Calculated properties

Calculations on an O atom (bonded to 1 Ga and 2 Zn at 1.84 to 1.93 Å) in low-density amorphous structure of InGaZnO4 at 5.53 grams per cubic centimetre (quenched structure 5, no defects) with r2SCAN (remark: such values missed their lab check; a learned potential made the glass) yield a ¹⁷O quadrupole coupling constant (C_Q) of 5.37 MHz and a quadrupole asymmetry parameter η of 0.55.